First-principles data

crystal & symmetry & system & theory & static ω(Γ) of the lowest optical branch at room temperature (SCPH, MLIP) [1/cm] \\
\hline
silver fluoride & Fm$\bar{3}$m & temperature: 300 & PET-MAD, anharmonic (SCPH), static frequency at 300 K (on a structure that the potential relaxed and DFT didn't) & 167 \\